Simulation summary

According to DFT (PBEsol), LiNi2As2 [#69] has a volume of 15.0 Å3/atom.
At the HSE06+D3(BJ) level, HfZrSnS6 [#149] shows an enthalpy of formation of -1.39 eV atom⁻¹.
According to hybrid DFT (HSE06), BaSiSe3 [#12] has an avg. distance from Si to its 4 NNs of 2.266 angstrom.
At the CHGNet 0.3.0 (machine-learned potential) level, AlVO4 [#216] shows a polycrystalline longitudinal sound velocity of 7.436 km/s, a polycrystalline transverse sound velocity of 2.852 km/s and a Debye temperature (elastic) of 345.1 K.
At the DFT (LDA) level, In2AlPSb2 [I-4m2] shows an enthalpy of formation of -0.13 eV atom⁻¹.
At the WC level, NaSr2AsO [#123] shows a min. optical phonon freq. at Γ (imag. as negative) of 62.81 cm⁻¹.
At the DFT (LDA) level, PbNbO3 [#221] shows a calculated band gap of 0.00 eV.
According to BEEF-vdW, GaSiO3 [#162] has a mh* (harmonic average over directions) of 0.578 m₀, a shear modulus (VRH average) of 74.70 GPa, an E_VRH of 190.1 GPa, a single-crystal elastic constant C11 of 333.9 GPa and a single-crystal elastic constant C12 of 93.06 GPa.
At the DFT (PBEsol) level, Ta2VC3 [#129] (lattice parameters set to Ta2NbC3 values) shows a DOS near EF (about ±0.4 eV) of 0.457 states/eV per atom.
At the DFT (r2SCAN) level, ε1-Cu3Ge (remark: without LO-TO splitting) shows an ω_max(Γ) of 241 cm⁻¹.
At the PET-OMAD-S (machine-learned potential) level, ordered Ba0.25Sr0.75NiSi [#107] (+2.25% isotropic strain within the (100) plane) shows a strain energy of 12.66 meV per atom and an average in-plane normal stress (+ tensile, − compressive) of 0.505 GPa.
According to SevenNet-0 (machine-learned potential), ordered MgLaAgSi1.5Ge0.5 [#5] has a volume of 20.7 Å3/atom.
At the DFT (PBEsol) level, In5AlN6 [#25] shows an enthalpy of formation of -0.20 eV atom⁻¹.
According to DFT (r2SCAN), Na2AcLuSe4 [#10] has a volume of 27.7 Å3/atom.
At the hybrid DFT (HSE06) level, LuSi [#63] (remark: without LO-TO splitting) shows an ω_max(Γ) of 366 cm⁻¹.
At the HSE03 level, Mg5Y [#10] shows a calculated band gap of 0.00 eV.
According to TM, YAgTe2 [#164] has a volume of 27.7 Å3/atom.
At the DFT (r2SCAN) level, BeZnS2 [R3m] (-0.8% biaxial strain in the (0001) plane) shows an out-of-plane strain ε⊥ for the (0001) orientation of 0.405 %.
According to hybrid DFT (HSE06), B4P3Sb [P3m1] (+1% uniaxial strain along [1-100], other dimensions held) has a calculated direct gap Eg,dir of 1.809 eV.
According to DFT (r2SCAN), ordered AlAs0.25Sb0.75 [#25] (remark: without LO-TO splitting) has an ω_max(Γ) of 354 cm⁻¹.
According to DFT (r2SCAN), SrPtSi2 [R-3m] has a volume of 20.7 Å3/atom.
According to DFT (r2SCAN), VCo3Te4 [#215] has a calculated density of 6.918 g cm⁻³, an avg. NN distance rNN of 2.486 angstrom, a unit-cell edge length a of 5.616 angstrom and a ⟨dNN⟩ (Te site, 4-fold coordination) of 2.497 angstrom.
At the DFT (r2SCAN) level, Y3Ru2Ag [#123] shows a DOS near EF (about ±0.4 eV) of 0.483 states/eV per atom and a maximum zone-centre phonon frequency ω_max of the modelled cell of 212.1 cm⁻¹.
At the DFT (PBEsol) level, ZnTiO3 [#36] shows a volume of 10.5 Å3/atom.